Crystal & Symmetry & System & Method & Remark & Result \\
\hline
(100) BaVN3 surface & #63 & 4.2 Å film & MS0 & - & ionization potential (IP) 2.6 eV \\
(001) Sc2As surface & #129 & 7.4 Å film & HSE06 & - & calculated energy band gap 0.0 eV \\
SrAg2S2 & #70 & substitutional La on the Sr site, 1 in 6 & WC & doubtful: it includes the strain energy of another functional's geometry & energy of substitution 0.2 eV \\
Cu4As & #87 & - & PBEsol & - & second-order elastic constant C33 182.5 GPa; second-order elastic constant C44 51.59 GPa; Voigt-Reuss-Hill Poisson ratio ν_VRH 0.378; longitudinal sound speed in the polycrystalline material 4.678 km s⁻¹; transverse acoustic velocity vT in polycrystalline form 2.073 km s⁻¹; θD from elastic constants 301.4 K \\
(110) HfZrGa2 surface & #109 & 8.1 Å film & LDA & doubtful: it includes the strain energy of another functional's geometry & E_surf 2.0 J m-2 \\
V2OH2F2 & #15 & - & r2SCAN+rVV10 & doubtful & conduction-band effective mass 4.43 m_e \\
NiAl5 & P-3m1 & - & MACE-MPA-0 (machine-learned potential) & - & atomic volume 15 A^3/atom \\
KSrRhH6 & #216 & neutral vacancy on the Rh sublattice, 36-atom cell, from the pure elements & HSE06 & doubtful: it includes the strain energy of another functional's geometry & formation enthalpy 5.5 eV \\
zirconium trisulphide (ZrS3) & #11 & sheet, 1 layer & LDA & - & ionization potential (IP) 6.0 eV \\
(110) AgIn5 surface & #123 & 6.9 Å film & PBEsol & - & vacuum work function 4.1 eV \\
Nb3Si2 & P4/mbm & Ag substituting for Si, 1 in 12 & vdW-DF3-opt1 & doubtful: it includes the strain energy of another functional's geometry & energy of substitution 2.1 eV \\
(010) Y3Ni2Si2 surface & #71 & 6.1 Å film & HSE06 & doubtful: it includes the strain energy of another functional's geometry & E_surf 1.6 J m-2 \\
Sn2PtSe6 & #12 & - & r2SCAN+rVV10 & - & atomic volume 25 A^3/atom \\
Zr2PdGe2 & C2/m & neutral Ge vacancy (next to 1 Ge, 3 Pd and 5 Zr), 30-atom cell & r2SCAN & - & mean radial displacement of the defect's first coordination shell (positive outward) -0.106 Å; greatest distance moved by any host atom 0.362 Å \\
germanium disulphide (GeS2) & #122 & substitutional Rh on the Ge site, 1 in 10 & MS-B86bl & doubtful: it includes the strain energy of another functional's geometry & energy of substitution 2.2 eV \\
Ti2Ni9Zn & #123 & neutral vacancy on the Ti sublattice, 48-atom cell, from the pure elements & PET-OMat-S (machine-learned potential) & - & formation enthalpy 4.0 eV \\
VGeSb & - & (100) film, about 7 Å thick (on the ordered crystal's own axes) & PBEsol & - & lattice parameter a 3.607 Å; unit-cell edge length b 7.804 Å; nearest-neighbor distance averaged over all atoms 2.607 Å; geometric thickness (center to center of the outermost atoms) 5.559 Å \\
(010) Cd4ZnSe2Te3 surface & #44 & 8.8 Å film & PBEsol & - & E_surf 0.3 J m-2 \\
Hf2CoAl3 & #194 & neutral vacancy on the Hf sublattice, 36-atom cell & r2SCAN & - & density of states within about 0.4 eV of the Fermi energy 0.615 states/eV per atom; spin polarization near EF 12.79 %; max. atomic spin moment ms 1.168 Bohr magnetons \\
PdAu2Sn6 & - & (100) film, about 10 Å thick (on the ordered crystal's own axes), with Pb for the outermost Sn & r2SCAN & doubtful & density of states within about 0.2 eV of the Fermi energy 0.461 states/eV per atom \\
(110) V3W6Cr2 surface & #12 & 12.7 Å film & HSE06 & doubtful: it includes the strain energy of another functional's geometry & E_surf 3.7 J m-2 \\
ilmenite-type CuVO3 & #148 & - & r2SCAN & - & conduction-band effective mass 1.71 m_e \\
Ca4MgTeS4 & #71 & - & r2SCAN & - & average nearest-neighbor distance around Te (CN = 6) 2.983 Å \\
BaSi6 & #63 & - & HISS+SOC & - & density of states within about 0.4 eV of the Fermi energy 0.225 states/eV per atom \\